* bare β-Si$_3$N$_4$ (0001) surface, surface Si atom (bonded to 3 N, and to N of the adsorbate; 0.2 Å below the adsorbate-free surface's top heavy atom) beside intact adsorbed SiMe3(NHSiMe3), coverage 0.67 per nm²: PBEsol ΔSCF on r2SCAN+rVV10 geometries (remark: its lab check passed, but had no case like this; the surface is metastable, as it has a lower form; at best metastable, as a reacted form is lower) Si 2p3/2 core ionization energy (relative to the vacuum level of the surface with no adsorbate, calibrated using one experimental peak) 106.92 eV, binding energy offset of the silicon 2p3/2 photoemission peak from the substrate's own peak 0.19 eV